DFT results

We ran DD-PBE0 on HSE06 geometries on the Rh_In defect in bixbyite In2O3 (space group Ia-3) (charge +1, spin 1/2, on the In site with 6 O at a mean 2.18 Å, about Ci symmetry, nucleus: In with 6 O at 2.13 to 2.27 Å, 3.34 Å from the atom with the most spin, mean of 2 alike) (remark: the isotropic part lacks core polarization) and found that its indium-115 isotropic HFC constant is -14.1 MHz and its anisotropic ¹¹⁵In hyperfine interaction constant b (A∥ = a + 2b) is 0.42 MHz.